DFT results

crystal; space group; system; method; remark; result
SrMnP2; P4/nmm, tetragonal; -; PBEsol; not the ground state; enthalpy of formation -0.72 eV/atom
W6MoN7; P-6m2, hexagonal; +3% biaxial strain in the (11-20) plane; PBEsol; -; "a-axis lattice constant 2.895 Å; c 20.69 Å; density 14.70 g/cm³; nearest-neighbor distance averaged over all atoms 2.164 Å; shortest bond length from N to its first coordination sphere 2.097 Å; maximum first-shell bond length around nitrogen 2.759 Å"
InAgBr2; R3m, rhombohedral; -; PBEsol; -; volume per atom 35.3 Å³ per atom
Pb2ZrTiO6; P4/mmm, tetragonal; -; r2SCAN; doubtful; electron effective mass m* 0.80 m_e